Formula  Case  Functional  Remark  Result
gas-phase dissociative electron attachment e⁻ + (SiMeCl2)2 → CH3SiCl2SiCl2CH2⁻ + H  parent molecule: 1,1,2,2-tetrachloro-1,2-dimethyldisilane  PBE0-D3(BJ)//ωB97X-D3(BJ)  not checked against measurements  thermodynamic threshold energy at 0 K 2.03 eV
the gas-phase silylation InCp + SiH4 → In(SiH3) + CpH  -  ωB97M-V//ωB97X-D3(BJ)  not checked against measurements  singlet TS enthalpy relative to isolated reactants (T = 298 K) 211.5 kJ mol⁻¹
Ge(110):H (1 H per top Ge)  etch step (*Ge)(*GeH)2GeF + HCl(g) → (*Ge)(*GeH)GeClF + *GeH2 (HCl breaking the Ge-Ge chain bond), 1.36 nm² slab model  HSE06-D3(BJ)//r2SCAN+rVV10 with a ωB97M-V cluster correction  r2SCAN+rVV10 missed its lab check on barriers  activation barrier relative to the adsorbed reactants 2.32 eV; relative TS energy (separated reactants = 0) 2.01 eV; ΔE‡_rev 1.68 eV
gas-phase dissociative ionization e⁻ + AlPhCl → AlPh + Cl⁺ + 2 e⁻  -  ωB97M-V//ωB97X-D3(BJ)  not checked against measurements  thermodynamic threshold energy at 0 K 16.48 eV